First-principles data

Cu2O in Pn-3m by DFT (PBEsol) (remark: doubtful) => polycrystalline shear wave velocity 0.833 km/s, Debye temperature from elastic constants 122.1 K [experiment: Debye temperature = 188 K (cuprite, 298 K)]